Computed values

BaSr$_{2}$Ge$_{3}$O$_{9}$ (space group P$\bar{1}$) by r2SCAN -> net magnetization 0.00 μ_B/atom
NdWN$_{3}$ (space group Pna2$_{1}$) by HSEsol (remark: 4f moments left out) -> net magnetization 0.00 μ_B/atom
Ir4Ga8Si (space group Cmce) by r2SCAN -> formation energy -0.51 eV atom⁻¹
HfZnGa2 (space group P4/mmm), (111) surface by PBEsol -> specific surface energy 1.34 J m⁻²
AgCuMgGeTe$_{4}$ (space group I$\bar{4}$), temperature: 900, bands: hse06, carriers: holes, doping: 19 by AMSET without the carriers' screening of phonons (r2SCAN's bands fitted to HSE06's, with spin-orbit coupling) -> thermoelectric power from AMSET for 10¹⁹ holes/cm³ at 900 K 427 uV/K
CrVF$_{4}$ (space group C2/m) by r2SCAN+U -> formation energy -2.83 eV atom⁻¹
ScAlSe3 (space group R3m), temperature: 300 by Boltzmann equation in PET-MAD, on a structure that the potential relaxed and DFT didn't -> MLIP-BTE fraction of phonon thermal conductivity arising from intermode tunneling at 300 K 0.00 %, four-phonon scattering fraction for heat-carrying phonons at 300 K (BTE, MLIP) 6.0 %, mean free path above which phonons carry half of the heat at 300 K (Boltzmann transport, machine-learned potential) 53.8 nm, κ$_{L}$ along a at 300 K (MLIP, BTE) 15.70 W/(m K), lattice contribution to the thermal conductivity along b at 300 K (Boltzmann transport, ML interatomic potential) 15.70 W/(m K), c-axis κ$_{lat}$ at 300 K from Boltzmann transport with a machine-learned force field 1.58 W/(m K)
GeSi$_{4}$O$_{2}$S$_{4}$ (space group I$\bar{4}$m2) by TASK -> calculated min. direct gap minus E$_{g}$ (TASK mGGA) 0.00 eV
AgTaTeO$_{6}$ (space group Pna2$_{1}$) by r2SCAN -> formation energy -1.70 eV atom⁻¹
Mg4VO5 (space group P63/mmc) by r2SCAN+U -> net magnetization 0.00 μ_B/atom
MgHf$_{3}$S$_{6}$ (space group C2/m) by r2SCAN+rVV10 -> B$_{0}$ 65 GPa
Pb$_{3}$GeTe$_{3}$S (space group R3m), temperature: 300 by r2SCAN+rVV10 -> largest eigenvalue of κ$_{lat}$ (r2SCAN, phonon BTE, T = 300 K) 1.26 W/(m K), average lattice thermal conductivity κ$_{L}$ at 300 K without isotope scattering (Boltzmann transport equation, r2SCAN) 1.20 W/(m K), τ$_{4ph}$⁻¹/τ$_{tot}$⁻¹ for heat-carrying modes (r2SCAN-BTE, T = 300 K) 15.6 %, κ-weighted median phonon MFP (r2SCAN, BTE, 300 K) 6.3 nm, r2SCAN-BTE κ$_{l}$ ∥ a at 300 K 1.15 W/(m K), b-axis κ$_{l}$ at T = 300 K obtained by solving the BTE with the r²SCAN functional 1.15 W/(m K)
CaThF$_{6}$ (space group P321) by r2SCAN+U -> net magnetization 0.00 μ_B/atom
CoVO4 (space group I41md) by r2SCAN+U with the gap of HSE06, with independent particles -> extinction coefficient k of the film at 365 nm 1.63, 365 nm refractive index (RI) of the film 3.65
Ni$_{2}$B (dinickel boride) (space group Fm$\bar{3}$m), spin-orbit: if heavy by phonons alone in r2SCAN, at 300 K -> r2SCAN electron-phonon resistivity at 300 K, SOC-corrected where applicable 5.69 micro-ohm cm, electron MFP at 300 K (r²SCAN, incl. SOC correction if any) 17.1 nm
cubic hafnia by r2SCAN -> electron DOS mass 1.88 m₀, DOS effective mass m$_{d}$* for holes 2.80 m₀, closest approach in energy of the next band to the lowest conduction band in the vicinity of the CBM 1.55 eV, lightest principal electron mass 0.91 m₀, heaviest principal electron mass 0.91 m₀, energy of the lowest opposite-spin conduction state above the conduction band minimum 0.00 eV